DFT results

| Compound | Symmetry | Theory | Average volume per atom [A^3/atom] |
|---|---|---|---|
| MgLa2HfO6 | R-3, #148 | r2SCAN0 | 12.8 |
| HfNb2WC4 | R3m, #160 | HSE06 | 11.1 |